First-principles data

compound & space group & case & theory & remark & calculated band gap [eV] \\
\hline
NaAgN2O4 & Fdd2 & (100) surface, 5.8 Å film & r2SCAN & doubtful: the cells may differ in a second way, such as a distortion that only some of them made, so their differences needn't come from the stated change & 2.6 \\